Formula  Symmetry  Case  Theory  Theoretical band gap [eV]
rhombohedral GaBPAs  R3m, no. 160  -  r2SCAN meta-GGA  0.28
ordered InSe<sub>0.5</sub>S<sub>0.5</sub>  -  two-dimensional (2D) nanosheet  WC  1.74